Computed values

WMoSe4, isolated sheet, keeping the WMoS4 lattice by r2SCAN+rVV10 → ionization potential (IP) 5.3 eV
Al2BN3, sheet, -1% biaxial strain in its plane by HSE06@PBE → ionization potential (IP) 6.2 eV
indium monotelluride (InTe), isolated sheet by HSE06@PBE → ionization potential (IP) 5.8 eV
TiS2, sheet by HSEsol → ionization potential (IP) 6.2 eV
platinum diselenide (PtSe2), isolated sheet, under an in-plane biaxial strain of +1% by DFT-PBE → ionization potential (IP) 5.7 eV
SnSSe, isolated sheet by DFT-PBE → ionization potential (IP) 6.1 eV
bismuth(III) sulfide (Bi2S3), isolated sheet, under an in-plane biaxial strain of -2% by DFT (LDA) → ionization potential (IP) 6.4 eV
GST124 (GeSb2Te4), isolated sheet by HSEsol (remark: doubtful) → ionization potential (IP) 5.5 eV
GeS2, sheet, +1.5% uniaxial strain in its plane, at right angles to a shortest lattice vector by DFT-r2SCAN → ionization potential (IP) 6.0 eV
AsSbSTe2, isolated sheet, under an in-plane biaxial strain of +1% by PBE+SOC → ionization potential (IP) 5.0 eV
PtPdSe2S2, sheet by DFT-PBE → ionization potential (IP) 5.4 eV
Al2S2Se, sheet by DFT-PBE → ionization potential (IP) 4.0 eV
GeBiSbSe4, sheet by rev-vdW-DF2 (remark: doubtful) → ionization potential (IP) 5.1 eV
Sb4Se3Te3, isolated sheet, under an in-plane biaxial strain of -1.5% by DFT-PBE → ionization potential (IP) 4.9 eV
SnGePCl, isolated sheet, under an in-plane biaxial strain of +0.75% by LAK → ionization potential (IP) 5.7 eV
CdCl2, sheet by DFT-HSE06 → ionization potential (IP) 8.9 eV
WSSe, isolated sheet by vdW-DF-C09 → ionization potential (IP) 5.5 eV
As2STe2, isolated sheet by DFT-PBE (remark: doubtful) → ionization potential (IP) 5.9 eV
SbInSe2Te, isolated sheet, under an in-plane biaxial strain of +2% by HSE06@PBE → ionization potential (IP) 5.7 eV
WMoO6, isolated sheet, under an in-plane biaxial strain of +1.5% by DFT-r2SCAN (remark: doubtful) → ionization potential (IP) 8.2 eV
As4P3Br3, isolated sheet, uniaxial strain of +1.2% parallel to the shortest primitive vector by DFT-PBEsol (remark: doubtful) → ionization potential (IP) 5.4 eV
As4Se3S3, isolated sheet, uniaxial strain of +1% parallel to the shortest primitive vector by DFT-PBEsol (remark: doubtful) → ionization potential (IP) 5.4 eV
WMoTe4, isolated sheet by rev-vdW-DF2 → ionization potential (IP) 4.9 eV
Sb4S3Se3, sheet, +1% biaxial strain in its plane by DFT-HSE06 (remark: doubtful) → ionization potential (IP) 6.1 eV
MgCdCl4, isolated sheet by PBE+D3(BJ) → ionization potential (IP) 8.2 eV
Bi2Sb4Se6Te3, sheet, -1.2% biaxial strain in its plane by PBE+D3(BJ) → ionization potential (IP) 5.5 eV
Sn2SSe, isolated sheet by DFT-PBEsol → ionization potential (IP) 4.3 eV
ZrPtS3Se, isolated sheet by DFT-r2SCAN (remark: doubtful) → ionization potential (IP) 6.4 eV
WS2, sheet by DFT-r2SCAN → ionization potential (IP) 5.9 eV
VSSe, isolated sheet, under an in-plane biaxial strain of -0.5% by DFT-HSE06 (remark: doubtful) → ionization potential (IP) 6.7 eV
scandium aluminate (ScAlO3), isolated sheet by DFT-PBEsol (remark: doubtful) → ionization potential (IP) 8.0 eV
germanium monosulfide (GeS), isolated sheet, keeping the GeSe lattice by DFT-PBEsol → ionization potential (IP) 5.1 eV